First-principles data

With DFT-PBEsol, we obtain for cubic SrThF₆ (strontium thorium fluoride) (No. 225) a mean atomic volume of 24.8 Å³ per atom. With DFT (LDA), we obtain for monoclinic PbCd₄TeSe₄ (No. 8) an average electron effective mass of 0.31 mₑ. Calculations on rhombohedral LiAl₂NbO₆ (lithium aluminum niobium oxide) (No. 146) with r2SCAN+D3(BJ)-ATM yield a mean electronic dielectric constant ε∞ of 3.894, a mean long-wavelength refractive index of 1.973 and an optical birefringence (extraordinary minus ordinary) of -0.091. With DFT-r2SCAN, we obtain for orthorhombic AlB₄N₅ (No. 44) ((001) plane strained biaxially by +2%) a maximum distance from B to its first-shell neighbors of 1.643 Å and a (001) out-of-plane strain of -1.275 %. Calculations on tetragonal BaCaNi₂Si₂ (barium calcium nickel silicide) (No. 99) with PBEsol+DMFT yield a highest long-lived on-site d-electron moment in the paramagnetic (PM) phase of 0.063 Bohr magnetons, a max. d-shell μ_inst of 0.972 Bohr magnetons and a m*/m_band of 1.101. With HISS, we obtain for monoclinic intermetallic Sc₃HfZr₂Ir₆ (No. 12) a mean atomic volume of 17.0 Å³ per atom. Calculations on monoclinic CdZn₃Se₂STe (No. 8) with DFT-HSE06 (remark: without LO-TO splitting) yield a highest optical phonon frequency at Γ of 266 1/cm. Calculations on monoclinic ordered Al₁.₅In₀.₅S₃ (No. 8) ((001) plane strained biaxially by +3%) with DFT-r2SCAN yield a cell length a of 12.96 Å, a b-axis lattice constant of 6.976 Å, a lattice parameter c of 7.002 Å, a mass density of 2.400 g/cc, a mean nearest-neighbour distance of 2.268 Å and a minimum first-shell distance around Al of 2.206 Å.